## Al₂BMn₂Y in P4/mmm, no. 123
r2SCAN results
remark: the magnetic order is undecided
total magnetic moment per atom: 0.00 Bohr magnetons per atom

## NiNb2N3 in P-62m
r2SCAN results
remark: the magnetic order is undecided
total magnetic moment per atom: 0.11 Bohr magnetons per atom

## GeMgP₂ in I4̄2d, no. 122
r2SCAN+rVV10 results
total magnetic moment per atom: 0.00 Bohr magnetons per atom

## As₂Ge₆Te₉ in R3m, no. 160
vdW-DF-cx results
total magnetic moment per atom: 0.00 Bohr magnetons per atom

## FeMn₂RhSi in P2₁, no. 4
r2SCAN results
total magnetic moment per atom: 1.30 Bohr magnetons per atom

## Ca₂O₄Si in P2₁2₁2₁, no. 19
r2SCAN results
total magnetic moment per atom: 0.00 Bohr magnetons per atom

## MoN₅NbZr in Pnma, no. 62
r2SCAN results
total magnetic moment per atom: 0.00 Bohr magnetons per atom

## NiPdGe in Pnma
r2SCAN results
total magnetic moment per atom: 0.00 Bohr magnetons per atom

## Be15Al4O21 in Cm
PBE0 results
total magnetic moment per atom: 0.00 Bohr magnetons per atom

## BaSi₂Zr₄ in Aea2, no. 41
r2SCAN results
total magnetic moment per atom: 0.00 Bohr magnetons per atom

## AlFe₃Li₄Mn₈O₁₆ in P4̄m2, no. 115
r2SCAN+U results
total magnetic moment per atom: 0.78 Bohr magnetons per atom

## HfNZn in Pc, no. 7
r2SCAN results
total magnetic moment per atom: 0.00 Bohr magnetons per atom

## Sb₂₅Se₄₀Ta in R3, no. 146
r2SCAN+rVV10 results
total magnetic moment per atom: 0.00 Bohr magnetons per atom

## LaMnO₄Rh in P2₁, no. 4
r2SCAN+U results
total magnetic moment per atom: 0.00 Bohr magnetons per atom

## Mn₃O₉Sb₂Sr in P6₃/mcm, no. 193
r2SCAN+U results
total magnetic moment per atom: 0.00 Bohr magnetons per atom

## CoGaSc in P6̄2m, no. 189
r2SCAN results
total magnetic moment per atom: 0.00 Bohr magnetons per atom

## Cs8MoAs14S4 in C2
r2SCAN+rVV10 results
total magnetic moment per atom: 0.00 Bohr magnetons per atom

## AlMo₅O₉ in P2/c, no. 13
r2SCAN+U results
total magnetic moment per atom: 0.00 Bohr magnetons per atom

## CaSn(CO3)2 in Pc
r2SCAN results
total magnetic moment per atom: 0.00 Bohr magnetons per atom

## Hg₂Na₂O₄ in P1̄, no. 2
r2SCAN results
total magnetic moment per atom: 0.00 Bohr magnetons per atom

## NiS₅TiY in Cm, no. 8
r2SCAN+rVV10 results
remark: the magnetic order is undecided
total magnetic moment per atom: 0.05 Bohr magnetons per atom

## O₆SbSn₂ in P4₂/mnm, no. 136
r2SCAN+rVV10 results
total magnetic moment per atom: 0.00 Bohr magnetons per atom

## AlMn₃NbZr in P6₃mc, no. 186
r2SCAN results
total magnetic moment per atom: 0.00 Bohr magnetons per atom

## AsBaBiMn₂ in I4mm, no. 107
r2SCAN results
total magnetic moment per atom: 0.00 Bohr magnetons per atom

## AgGaO₅Si in Pmma, no. 51
r2SCAN results
total magnetic moment per atom: 0.00 Bohr magnetons per atom

## InGe2 in P-3
r2SCAN results
total magnetic moment per atom: 0.00 Bohr magnetons per atom

## Cu₅InTe₄ in P1, no. 1
r2SCAN+rVV10 results
total magnetic moment per atom: 0.00 Bohr magnetons per atom

## O₂Te in I4̄2d, no. 122
optB86b-vdW results
total magnetic moment per atom: 0.00 Bohr magnetons per atom

## cubic NiP₂ in Pa3̄, no. 205
r2SCAN results
total magnetic moment per atom: 0.00 Bohr magnetons per atom

## BiSrTe₄Tl₃ in Cm, no. 8
r2SCAN+rVV10 results
total magnetic moment per atom: 0.00 Bohr magnetons per atom

## B₆Co₆CrMn₄V in Amm2, no. 38
r2SCAN results
total magnetic moment per atom: 1.12 Bohr magnetons per atom

## Ba5Fe8Co2As10 in I4/m
r2SCAN results
total magnetic moment per atom: 0.00 Bohr magnetons per atom